Computed values

Formula & Symmetry & Case & Functional & Remark & Result \\
\hline
AuAg2 & I4/mmm & Cu substituting for Ag, 1 in 18 & MVS & - & DOS within ~0.4 eV of E$_F$ 0.273 states/eV per atom \\
Nb$_2$Au & - & (100)-oriented slab, thickness of about 8 Å, with substitution of the outermost Nb by Ta & AM05 & - & DOS within ~0.2 eV of E$_F$ 0.774 states/eV per atom \\
Ti$_2$Cr (101) surface & I4/mmm, No. 139 & slab thickness = 11.6 Å & PET-OMat-S (machine-learned potential) & - & specific surface energy 2.32 J/m2 \\
SrZnAsF & - & (100)-oriented slab, thickness of about 8 Å, with substitution of the outermost As by Sb & DFT-PBEsol & - & E$_{vac}$ − E$_{VBM}$ 3.27 eV \\
Ti$_5$Se$_4$ & I4/m, No. 87 & Sc$_{Ti}$ center (7-fold site), site fraction 1/15 & DFT-HSE06 & doubtful: it includes the strain energy of another functional's geometry & substitutional energy -0.32 eV \\
Mg$_5$S$_3$TeSe & Imm2, No. 44 & - & DFT (LDA) & doubtful & electron band mass 0.27 m0 \\
Y$_2$PtTe (11$\bar{2}$0) surface & R$\bar{3}$m, No. 166 & slab thickness = 4.1 Å & DFT-HSE06 & - & E$_{vac}$ − E$_{VBM}$ 3.55 eV \\
Sr$_2$SO$_5$ & C2, No. 5 & - & DFT-r2SCAN & - & K$_0$ 61 GPa \\
Fe3Pt2Ni & C2/m & - & DFT-PBEsol & - & DOS within ~0.2 eV of E$_F$ 0.683 states/eV per atom; DOS spin polarization near E$_F$ -47.92 %; Voigt–Reuss–Hill shear modulus 92.39 GPa; Hill-averaged Young's modulus 243.8 GPa; largest single-site spin moment (m$_{max}$) 2.831 μB; Poisson's ratio (Hill) 0.319 \\
Nb$_5$WC$_2$N$_4$ & P3m1, No. 156 & - & r2SCAN+D3(BJ)-ATM & - & DOS within ~0.4 eV of E$_F$ 0.279 states/eV per atom \\
monoclinic Al3GaInSb5 & Cm & - & DFT-HSE06 & - & closest atom–atom distance 2.661 Å \\
Co$_3$NiAl$_4$ & P4/mmm, No. 123 & - & DFT-HSE06 & - & DOS within ~0.4 eV of E$_F$ 0.217 states/eV per atom; DOS spin polarization near E$_F$ -10.55 %; largest single-site spin moment (m$_{max}$) 1.114 μB \\
Cs$_2$GeI$_4$ (100) surface & I4/mmm, No. 139 & slab thickness = 8.7 Å & DFT-r2SCAN & - & E$_{vac}$ − E$_{VBM}$ 4.88 eV \\
Hf3TiPd2 & P4mm & - & HSEsol & - & theoretical E$_{gap}$ 0.00 eV \\
V2Pd3 & Cmcm & (110) surface, 8.9 Å film & DFT-r2SCAN & - & work function φ 4.00 eV \\
SnGe2Se2Te & P3m1 & Sb substituting for Ge (site 2 of 4), 1 in 12 & DFT-r2SCAN & - & substitutional energy 0.64 eV \\
D88 Ti$_5$Si$_3$ & - & Hf$_{Ti}$ center (8-fold site), site fraction 1/30 & DFT-r2SCAN & - & DOS within ~0.4 eV of E$_F$ 0.640 states/eV per atom \\
Ti$_4$InGeC$_2$ (11$\bar{2}$0) surface & P$\bar{6}$m2, No. 187 & slab thickness = 6.2 Å & DFT-PBEsol & - & specific surface energy 2.50 J/m2 \\
RuAsSe & P21/c & (001) surface, 14.1 Å film & DFT-r2SCAN & - & mean nearest-neighbor separation 2.394 Å; distance between the top and bottom atomic planes of the slab 12.28 Å; closest atom–atom distance 2.293 Å \\
SrBiAs & Cmcm & - & optB88-vdW & doubtful & DOS within ~0.2 eV of E$_F$ 0.351 states/eV per atom \\
MnS$_2$ & - & neutral V$_{Mn}$ center in a sheet, 36-atom supercell & DFT-r2SCAN & - & thickness excluding van der Waals radii 2.632 Å; average outward breathing displacement of the defect's nearest neighbours 0.066 Å; displacement d$_{max}$ of the most displaced host atom 0.074 Å \\
EuHg (110) surface & Pm$\bar{3}$m, No. 221 & slab thickness = 13.4 Å & PET-OMat-S (machine-learned potential) & - & specific surface energy 0.48 J/m2 \\
SnSi$_5$C$_6$ & Pmm2, No. 25 & neutral V$_{C}$ center (site 1 of 4), 72-atom supercell & DFT-r2SCAN & doubtful & total spin magnetic moment of the cell 0.149 μB; largest single-site spin moment (m$_{max}$) 0.010 μB \\
InAl7As8 & R3m & Zn substituting for Al (site 2 of 7), 1 in 21 & PET-MAD-S 1.6 (machine-learned potential) & - & substitutional energy 0.88 eV \\
Pt$_3$In$_2$ & P6$_3$/mmc, No. 194 & Fe$_{In}$ center (site 3 of 3), site fraction 1/16 & DFT-r2SCAN & - & lattice constant a 5.594 Å; lattice parameter c 13.83 Å; average bond length at the dopant site (9 nearest neighbors) 2.761 Å; per-atom volume change ΔV/V$_0$ -0.658 % \\
HfZr$_5$VSb$_2$ & Amm2, No. 38 & - & DFT-PBEsol & - & average bond length from Hf to its 2 closest atoms 2.993 Å \\
Ba$_2$IrO$_6$ (110) surface & Fm$\bar{3}$m, No. 225 & slab thickness = 8.6 Å & SevenNet-l3i5 (machine-learned potential) & - & specific surface energy 0.31 J/m2 \\
Sc3Pd7 & P-1 & Zn substituting for Pd (site 4 of 4), 1 in 21 & DFT-r2SCAN & - & DOS within ~0.4 eV of E$_F$ 0.299 states/eV per atom \\
Ta$_4$NiAl & P4/mcc, No. 124 & Ge$_{Al}$ center, site fraction 1/4 & DFT-r2SCAN & - & lattice constant a 6.285 Å; lattice parameter c 4.946 Å; average bond length at the dopant site (10 nearest neighbors) 2.702 Å; per-atom volume change ΔV/V$_0$ -0.407 % \\
MgYPt6 & P4/mmm & neutral Pt-on-Y antisite, 32-atom cell, from the pure elements & DFT-r2SCAN & - & defect formation enthalpy ΔH$_f$ 4.53 eV \\
Sc2CuS & Cmcm & (001) surface, 11.2 Å film & r2SCAN+D3(BJ)-ATM & - & DOS within ~0.2 eV of E$_F$ 0.562 states/eV per atom \\
La3CuSnS7 & P63 & Ag substituting for Cu, 1 in 4 & r2SCAN+SOC & - & theoretical widest gap in the density of states around E$_F$ 2.143 eV; theoretical HOMO-LUMO gap 2.143 eV \\